When RuSi4P4 [P1] is calculated with r2SCAN meta-GGA, the average vibrational frequency of the ruthenium atoms is 210 cm^-1, the average vibrational frequency of the silicon atoms is 350 cm^-1 and the average vibrational frequency of the phosphorus atoms is 338 cm^-1.
When BaZrGe2O7 [C2, no. 5] is calculated with r2SCAN meta-GGA, the average vibrational frequency of the barium atoms is 114 cm^-1, the average vibrational frequency of the zirconium atoms is 225 cm^-1, the average vibrational frequency of the germanium atoms is 300 cm^-1 and the average vibrational frequency of the oxygen atoms is 443 cm^-1.
When Sr2CrO3Br [P4/nmm, no. 129] is calculated with r2SCAN+U+rVV10, the average vibrational frequency of the strontium atoms is 145 cm^-1, the average vibrational frequency of the chromium atoms is 309 cm^-1, the average vibrational frequency of the oxygen atoms is 390 cm^-1 and the average vibrational frequency of the bromine atoms is 112 cm^-1.
We ran r2SCAN+U on calcite-type VBO3 and found that its average vibrational frequency of the vanadium atoms is 299 cm^-1, its average vibrational frequency of the boron atoms is 886 cm^-1 and its average vibrational frequency of the oxygen atoms is 533 cm^-1.